Computed values

With LDA, we obtain for Mg4CoCu3 in P4/mmm a mean atomic volume of 13.8 Å³ per atom.